Calculated properties

[r2SCAN+U] ordered CoIn0.5Al0.5O3 in C2/m: crystallographic density D_x = 5.66 g/cc, E_compound − E_competing phases = 64 meV atom⁻¹
[r2SCAN+U] Ca2MgFeSi4O12 in C2: crystallographic density D_x = 3.46 g/cc, E_compound − E_competing phases = 1 meV atom⁻¹